- AgInMgTe₃ [#1]: HSE06 atomic volume 34 A^3/atom
- CaF₆Mn [#225], (001) face, d_slab = 8.1 Å: HSE06 ionization potential 10.8 eV
- RbCuC2 [P4/mmm], (110) surface, 9.5 Å film: optB88-vdW ionization potential 4.4 eV
- InNi₄Zr [#216], Au(Ni) defect, 1/16 substitution: LDA N(E) within ~0.4 eV of E_F 0.843 states/eV per atom
- Ca3Mg2In3 [Immm], (010) surface, 9.8 Å film: HSE06 work function φ 3.2 eV
- GaMg₄Zn [#123], (110) face, d_slab = 11.5 Å: PBEsol surface energy per unit area 0.8 J/m²
- Ge₃IrSr [#42]: r2SCAN lattice parameter a 6.326 Å, b lattice parameter 6.338 Å, c-axis length 10.11 Å, ρ 8.158 g/cc, mean nearest-neighbour distance 2.610 Å, average Ge nearest-neighbor distance 2.452 Å
- Ga₄IrLa₂Rh₃ [#115], Nᵢ[0] defect, 30-atom host supercell, chemical potentials taken from the elemental phases: PBEsol formation energy E_f 0.4 eV
- Cu₃Ga₆La₂ [#189]: PBEsol atomic volume 18 A^3/atom
- L10 RhV, (110) face, d_slab = 15.3 Å: SevenNet-0 (machine-learned potential) surface energy per unit area 2.4 J/m²
- N₄Ta₂Zn [#141], Li(Zn) defect, 1/4 substitution: OFR2 (remark: doubtful: it includes the strain energy of another functional's geometry) energy of substitution 0.4 eV
- AgHf, slab model of the (001) surface, around 13 Å in thickness: HSE06 N(E) within ~0.2 eV of E_F 0.605 states/eV per atom
- Co₆Ge₂Sc₃U [#156], Si(Ge) defect (site 1 of 2), 16.7% Si doping: LDA+SOC N(E) within ~0.4 eV of E_F 1.109 states/eV per atom
- Mo₃V₁₃ [#38], Va(Mo)[0] defect (next to 3 Mo and 11 V), 32-atom simulation cell, Mo-rich chemical potentials: WC (remark: doubtful: it includes the strain energy of another functional's geometry) formation energy E_f 3.2 eV
- ordered GeSe₀.₂₅Te₀.₇₅ [#6]: B3PW91 (remark: doubtful) median optical transition energy 2.324 eV
- RhPt3In [Cmcm], (001) surface, 5.9 Å film: HSE06 work function φ 5.1 eV
- AlCaGaIr [#160], (112̄0) face, d_slab = 12.8 Å: r2SCAN+SOC N(E) within ~0.2 eV of E_F 0.431 states/eV per atom
- Ga₂Pd₇Sc [#139]: r2SCAN N(E) within ~0.4 eV of E_F 0.215 states/eV per atom
- In₇Mg₂ [#162], (0001) face, d_slab = 14.6 Å: r2SCAN surface energy per unit area 0.5 J/m²
- RuNi4 [Immm], (010) surface, 5.3 Å film: PBEsol work function φ 5.0 eV
- InSr₃Zn [#63]: r2SCAN atomic volume 36 A^3/atom
- ordered In₀.₅Ga₁.₅Te₅ [#8]: PET-OMAD-S+D3(BJ) (machine-learned potential) atomic volume 29 A^3/atom
- CeMnNi₄ [#216], Y(Ce) defect, 1/4 substitution: PBEsol energy of substitution -0.1 eV
- TaNiGe [Pnma], (100) surface, 6.2 Å film: N12 calculated electronic band gap 0.0 eV
- O₈Pb₂TeU [#14], (001) face, d_slab = 4.0 Å: PBEsol surface energy per unit area 0.6 J/m²
- 3R-NbSe2 [R3m]: PBEsol+DMFT largest paramagnetic-state d-shell local moment at long times 0.280 μ_B, max. instantaneous d moment 1.714 μ_B
- PtSbSe [#31]: LDA calculated electronic band gap 0.0 eV
- Mg₃Si₂ [#127], As(Si) defect, 1/16 substitution: optPBE-vdW N(E) within ~0.4 eV of E_F 0.311 states/eV per atom
- V7Ru5 [Cmmm]: PET-MAD-S 1.6 (machine-learned potential) arithmetic mean of the Voigt and Reuss shear moduli 86.92 GPa, VRH-averaged elastic modulus E 226.4 GPa, Poisson's ratio ν_H in the Hill approximation 0.302, isotropic aggregate V_P 5.847 km s⁻¹, speed of sound (shear waves, polycrystal) 3.112 km s⁻¹, θ_D from the mean sound velocity 437.1 K
- IrSnZr [#190], In(Sn) defect, 1/12 substitution: HSE06 N(E) within ~0.4 eV of E_F 0.259 states/eV per atom
- CuRbTe₃ [#15], (001) face, d_slab = 7.7 Å: optB88-vdW electron affinity 4.5 eV
- N₃Sc₂Zr [#164], (112̄0) face, d_slab = 9.5 Å: HSE06 calculated electronic band gap 0.0 eV